Formula; Space group; Case; Method; Result
I5MgY; No. 10; -; r2SCAN+rVV10; "theoretical density 4.49 g/cm3; E_hull (compound itself excluded from the hull) 98 meV atom⁻¹; crystal binding energy relative to isolated atoms 3.27 eV atom⁻¹"
Cl6InTl; No. 148; -; r2SCAN+rVV10; magnetic moment per atom 0.0 μ_B/atom
F4PmRb; No. 123; -; DFT-r2SCAN; cell volume per atom 17 Å³/atom
Ba3CaNd8O20Pd4; No. 87; ISPIN = 1; DFT-r2SCAN; cell volume per atom 15 Å³/atom
BLiO4Si(100) surface; No. 82; -; DFT-r2SCAN; E_vac − E_VBM 7.7 eV
BrF5Pb3; No. 160; -; DFT-r2SCAN; "theoretical density 7.74 g/cm3; E_hull (compound itself excluded from the hull) 54 meV atom⁻¹; crystal binding energy relative to isolated atoms 3.83 eV atom⁻¹"
HfNi2Si2; No. 139; -; DFT-PBEsol; enthalpy of formation -0.8 eV atom⁻¹
BaPtGe; P213; -; DFT-r2SCAN; enthalpy of formation -1.0 eV atom⁻¹